DFT results

At the rev-vdW-DF2 level, an ordered monolayer of the carboxylic acid C13H23F3O2 (R-COOH → RCOO* + ½ H2, R = 12,12,12-trifluorododecyl) on bare Ru(0001) surface (3.17 molecules per nm², 1 per cell) (remark: this kind of calculation missed its lab check; such tilts were far too large) shows a tail tilt angle θ from the surface normal of 56 °.
According to r2SCAN+rVV10, the reaction Mg(C5H5)2(g) + H* → MgC5H5* + C5H6(g) (exchange with a surface group; the molecule's C atom bonds to the surface group's H atom, and the rest of the molecule stays on the surface) at a surface P atom on H-covered InP(001)-2×2 (one H on each dimer, 1.39 nm² cell) (remark: not checked against measurements) has an activation energy from the adsorbed state of 0.73 eV, a saddle-point energy relative to the separated reactants of -0.18 eV, an energy barrier of the reverse surface reaction, from adsorbed products of 0.18 eV and an overall activation energy, largest rise from any state to a later one, with desorption included of 1.06 eV.
At the optB88-vdW//rev-vdW-DF2 level, the fragmentation of adsorbed Nb(CH₃O)₃ into Nb(CH₃O)₂ and CH₃O adspecies on Si-terminated NbSi₂(101̄2) (remark: this method puts whole depositions too far uphill) shows a reaction energy E_rxn, non-interacting separate adsorbates of -0.39 eV.
According to r2SCAN meta-GGA, Ag on N's site in Ti2CN [I41/amd] (an ordered alloy) has a net Bader charge of silver of -0.63 e, a magnetic moment on the Ag atom of 0.0 μB, a defect relaxation volume of 16.5 Å^3, a minimum Ag-Ti distance of 2.41 Å, a minimum Ag-C distance of 3.02 Å and a minimum Ag-N distance of 3.04 Å.